Calculated properties

According to ωB97M-V//ωB97X-D3(BJ), the gas-phase dissociative electron attachment e⁻ + Si(allyl)Cl3 → SiCl3⁻ + allyl (remark: not checked against measurements) has a thermochemical threshold energy at 0 K of 0.34 eV.

At the B2GP-PLYP-D3(BJ)//ωB97X-D3(BJ) level, the gas-phase dissociative ionization e⁻ + Ge(OH)(OtBu) → Ge(OH)⁺ + OtBu + 2 e⁻ (remark: not checked against measurements) shows a thermochemical threshold energy at 0 K of 10.95 eV.

At the r²SCAN-D4//ωB97X-D3(BJ) level, the gas-phase dissociative electron attachment e⁻ + SiH2(iBu) → SiH2⁻ + iBu (remark: not checked against measurements) shows a thermochemical threshold energy at 0 K of 1.40 eV.

At the ωB97M-V//ωB97X-D3(BJ) level, the gas-phase ion-pair formation e⁻ + nPrCHO → CH2CHO⁻ + C2H5⁺ + e⁻ (parent molecule: butanal) (remark: not checked against measurements) shows a thermochemical threshold energy at 0 K of 9.67 eV.